Calculated properties

Cd4BeTe5 in I-4, no. 82; r²SCAN+rVV10; shear modulus: 17 GPa; Young's modulus: 46 GPa
CaIn4 in C2/m, no. 12; r²SCAN+rVV10, from the Fermi surface; mean plasma frequency: 3.51 eV
RaY2F8 in C2/m, no. 12; r²SCAN; volume: 14 Å³ per atom
CrSbO4 in I41md; r²SCAN; largest atomic moment: 2.38 μB; magnetisation: 0.00 T; lead of parallel spins over the best other order: -14 meV per magnetic atom
NaPb4S5 in Immm, no. 71; G0W0@r²SCAN; narrowing of the bands at the Fermi level by G0W0 from r2SCAN: -2 %; occupied bandwidth by G0W0 from r2SCAN: 4.89 eV; quasiparticle weight Z at the Fermi level by G0W0 from r2SCAN: 0.669
Th2Tl3 in P4/m, no. 83; r²SCAN; magnetic moment: 0.0 μB per atom
Mg4TeS3 in R3m, no. 160; MPB, on r²SCAN+rVV10 with the gap of HSE06; least pitch of two waveguides at 633 nm: 966 nm
dysprosium tantalate (DyTaO4) in P2/c, no. 13; HSE; formation energy: -3.4 eV per atom
Nb2Fe3Al in P63/mmc; GGA-PBEsol; largest spin polarisation along any direction of a current that phonons alone scatter: 0.00 %; size of the mean spin polarisation of a current that phonons alone scatter: 0.00 %; phonon-limited resistivity at 300 K along the best direction: 130.84 μΩ cm
full-Heusler Co2CrAl; Meep, on r²SCAN; wire-grid extinction ratio at 365 nm: 34.8 dB; wire-grid transmittance at 365 nm: 75 %
NdCu4Hg in F-43m, no. 216; GGA-PBEsol; bulk modulus: 117 GPa
Ge3Te4 in R-3m, no. 166; r²SCAN+D4; magnetic moment: 0.0 μB per atom
RuIn3 in P42/mnm, no. 136; HSE; lattice thermal conductivity in its best direction at 300 K by the Boltzmann equation in HSE06: 4.54 W/(m K)
NiWO4 in P2/c; HSE (remark: without scattering by spins); lattice thermal conductivity along a at 300 K by the Boltzmann equation in HSE06: 7.14 W/(m K); lattice thermal conductivity along b at 300 K by the Boltzmann equation in HSE06: 5.68 W/(m K); lattice thermal conductivity along c at 300 K by the Boltzmann equation in HSE06: 10.49 W/(m K); mean lattice thermal conductivity with one isotope of each element at 300 K by the Boltzmann equation in HSE06: 7.83 W/(m K); lattice thermal conductivity in its best direction at 300 K by the Boltzmann equation in HSE06: 10.49 W/(m K)
(01-12) In2Te surface in P-3m1, no. 164; r²SCAN; surface energy: 0.3 J/m²
CuAsO3 in R-3, no. 148; HSE; calculated least direct gap: 0.89 eV
MgZn3Se4 in P-43m, no. 215; G0W0@r²SCAN (with r²SCAN's spin-orbit coupling added); calculated least direct gap by G0W0 with spin-orbit coupling: 2.94 eV; calculated excess of the least direct gap over the band gap by G0W0 with spin-orbit coupling: 0.00 eV
Ga4GeSb2Te in I-42m, no. 121; r²SCAN; density: 5.42 g/cm³; energy above competing phases: 5 meV/atom
LiNiZn3 in Cmcm, no. 63; r²SCAN; bulk modulus: 101 GPa
Zr3AlC in P4/mbm, no. 127; r²SCAN; shear modulus: 85 GPa; Young's modulus: 212 GPa
orthorhombic perovskite praseodymium gallate; Boltzmann equation in r²SCAN; share of the lattice thermal conductivity that is tunnelling between modes at 300 K by the Boltzmann equation in r2SCAN: 10.00 %; ratio of the best direction's lattice thermal conductivity to the worst's at 300 K by the Boltzmann equation in r2SCAN: 1.28; lattice thermal conductivity in its worst direction at 300 K by the Boltzmann equation in r2SCAN: 5.08 W/(m K); mean width of the phonons, as a share of their frequency, at 300 K by the Boltzmann equation in r2SCAN: 2.70 %; mean lattice thermal conductivity at 300 K by the Boltzmann equation in r2SCAN: 5.77 W/(m K); mean lattice thermal conductivity in r2SCAN at 300 K in grains of 20 nm: 2.68 W/(m K)
MgSn2O5 in Cc, no. 9; r²SCAN; volume: 12 Å³ per atom
orthorhombic indium monosulfide; r²SCAN; depth of absorption at 30.4 nm by TDDFT: 34.3 nm; depth of absorption at 58.4 nm by TDDFT: 17.8 nm; reflectance at 30.4 nm by TDDFT: 0.17 %; reflectance at 58.4 nm by TDDFT: 4.2 %
chalcopyrite CdSiAs2 in I-42d; DD-r²SCANH with spin-orbit coupling; calculated band gap: 1.5 eV; vs experiment: band gap 1.55 eV (chalcopyrite, at Γ)
CaHf4N6 in Cmcm, no. 63; PBE0; magnetic moment: 0.0 μB per atom
Lu2UO6 in Immm, no. 71; perturbation theory (r²SCAN); electronic permittivity, as AMSET was given it: 5.8
copper aluminum ditelluride (CuAlTe2) in I-42d, no. 122; r²SCAN; lattice thermal conductivity along a at 300 K by the Boltzmann equation in r2SCAN: 9.91 W/(m K); lattice thermal conductivity along b at 300 K by the Boltzmann equation in r2SCAN: 9.91 W/(m K); lattice thermal conductivity along c at 300 K by the Boltzmann equation in r2SCAN: 9.78 W/(m K); free path beyond which half of the heat is carried at 300 K by the Boltzmann equation in r2SCAN: 151.2 nm; mean lattice thermal conductivity with one isotope of each element at 300 K by the Boltzmann equation in r2SCAN: 10.10 W/(m K); share of the heat-carrying phonons' scattering that is by four-phonon collisions at 300 K by the Boltzmann equation in r2SCAN: 16.0 %; vs experiment: thermal conductivity 0.0325 W/(cm K) (chalcopyrite)
Sn6Se5 in C2/m; r²SCAN+rVV10; shear modulus: 11 GPa; Young's modulus: 30 GPa
Ba2Sn3O8 in C2/m, no. 12; r²SCAN; bulk modulus: 106 GPa
GdCrB4 in Pbam; time-dependent r²SCAN; main peak of electron energy loss by TDDFT: 21.1 eV
Nd5AlTe4 in I4/m; r²SCAN+rVV10, harmonic; lowest phonon among the waves that double the cell (negative if imaginary) by r2SCAN: 35 cm⁻¹; highest phonon at Γ without the LO shift by r2SCAN: 262 cm⁻¹; lowest optical phonon at Γ (negative if imaginary) by r2SCAN: 54 cm⁻¹; mean phonon frequency by r2SCAN: 116 cm⁻¹; zero-point energy by r2SCAN: 21.6 meV per atom; ratio of the lowest phonon gap's upper edge to its lower (1 if there is no gap) by r2SCAN: 1.38
BaAu2Bi2 in P21/m; r²SCAN; bulk modulus: 59 GPa